Calculated properties

At the r2SCAN+rVV10 level, C2H4 adsorbed on TiN(111) with a full monolayer of O at the next N lattice sites and 1/3 ML H bonded to the O (coverage 1.08 per nm², intact) (remark: an idealized termination) shows a min. nonbonded d(C···H), C in adsorbate, H in surface of 2.23 Å, a maximum change in C–C bond length upon adsorption of 0.005 Å and a maximum change in C–H bond length upon adsorption of 0.002 Å. According to r2SCAN+rVV10, benzaldehyde adsorbed on diamond(100)-(2×1), with one H on each dimer atom (coverage 0.99 per nm², intact) has a min. nonbonded d(C···H), C in adsorbate, H in surface of 2.50 Å. At the r2SCAN+rVV10 level, an amorphous Si2N2O surface (NH2: 1.7 nm⁻², OH: 3.4 nm⁻², NH: 3.4 nm⁻²) with adsorbed CO (coverage 0.85 per nm², intact) (remark: one small patch, and a learned potential made the glass; the surface is metastable, as it has a lower form; at best metastable, as a reacted form is lower in r2SCAN+rVV10) shows a min. nonbonded d(C···H), C in adsorbate, H in surface of 2.62 Å and a maximum change in C–O bond length upon adsorption of 0.000 Å. At the r2SCAN+rVV10 level, COS on 2×1-reconstructed Si0.5Ge0.5(100) with both atoms of each dimer capped by one H (coverage 0.82 per nm², intact) (remark: one random arrangement of the alloy) shows a min. nonbonded d(C···H), C in adsorbate, H in surface of 2.75 Å, a maximum change in S–C bond length upon adsorption of 0.001 Å and a maximum change in C–O bond length upon adsorption of 0.000 Å. At the r2SCAN+rVV10 level, C2H6 adsorbed on Si(100)-(2×1) with one OH and one H per dimer, all OH on the same side of the row (coverage 0.85 per nm², intact) shows a min. nonbonded d(C···H), C in adsorbate, H in surface of 2.40 Å, a maximum change in C–H bond length upon adsorption of 0.003 Å and a maximum change in C–C bond length upon adsorption of 0.000 Å.